DFT results

formula, space group, case, method, remark, result, lab value
half-Heusler NiMnSb, -, "Ga_{Sb} defect, 1 in every 8 substituted", DFT-PBEsol, -, "near-Fermi-level density of states (DOS, window half-width ≈ 0.4 eV) 0.310 states/eV per atom; degree of spin polarisation around EF 65.76 %; net spin magnetisation per cell 30 μ_B; maximum local spin moment 3.552 μ_B", -
wurtzite GaP, -, "(112̄0)-oriented surface, 7.7 Å slab", RPBE+D3, -, CBM depth below vacuum 3.55 eV, GaP (F-43m): electron affinity 3.75 eV
Ga₄B₂P₅Sb, P3m1, "Hg_{Ga} defect (site 2 of 4), 1 in every 16 substituted", MACE-MPA-0 (machine-learned potential), -, substitution energy E_sub 1.96 eV, -
zinc-blende GaN, F4̄3m, "Sn_{Ga} defect, 1 in every 16 substituted", SCAN, doubtful: it includes the strain energy of another functional's geometry, substitution energy E_sub 3.06 eV, -
Li₂TaNbO₆, R3, -, MACE-MPA-0 (machine-learned potential), -, mean atomic volume 11.0 Å³/atom, -
AgIO₃, P6₃, -, DFT-HSE06, -, theoretical max. energy gap near EF 3.760 eV; theoretical gap between the highest occupied and lowest unoccupied levels 3.760 eV, AgIO3 (Pca21): band gap 3.4 eV (approximate value)
SnSiTe, -, "Ge_{Si} defect in a sheet, 25% Ge doping", PW91, -, "near-Fermi-level density of states (DOS, window half-width ≈ 0.4 eV) 0.483 states/eV per atom", -
Sc₂AlIn₃N₆, P1, -, MACE-MPA-0 (machine-learned potential), -, formation energy per atom -0.76 eV/atom, -
Bi2Se3, Pnma, "(010) surface, 6.2 Å film", DFT (LDA), -, ionization potential (IP) 4.88 eV, -
Hf₂ZrSe₃Te₃, -, "As_{Te} defect (site 1 of 3) in a sheet, 11.1% As doping", DFT-PBE, -, WF 5.08 eV, -
Pb₄SnSe₅, I4/mmm, "(110)-oriented surface, 12.1 Å slab", DFT (LDA), -, ionization potential (IP) 4.45 eV, -
Fe5Co4Pt, P4/mmm, "Ni substituting for Co (13-fold site), 25% Ni", LAK, -, "near-Fermi-level density of states (DOS, window half-width ≈ 0.4 eV) 0.478 states/eV per atom; degree of spin polarisation around EF -51.38 %; net spin magnetisation per cell 21.61 μ_B; maximum local spin moment 3.202 μ_B", -
IrPtSi₂, Pmn2₁, "(100)-oriented surface, 3.5 Å slab", WC, doubtful: it includes the strain energy of another functional's geometry, surface energy σ 1.65 J/m², -
SrHfSb2Te2, Pmm2, "neutral Hf interstitial, under -0.75% of biaxial strain in the (100) plane (on the ordered crystal's own axes), 24-atom cell, from the pure elements", SevenNet-l3i5 (machine-learned potential), -, energy of formation 0.05 eV, -
beta-GaSe, P63/mmc, "sheet, 2 layers", r2SCAN+D3(BJ), -, ionization potential (IP) 5.77 eV, GaSe (phase not stated): ionisation energy 5.4 eV
CsCl-type KCl, -, "(110)-oriented surface, 7.9 Å slab", DFT (LDA), -, CBM depth below vacuum 1.69 eV, KCl (Fm-3m): electron affinity 0.413 eV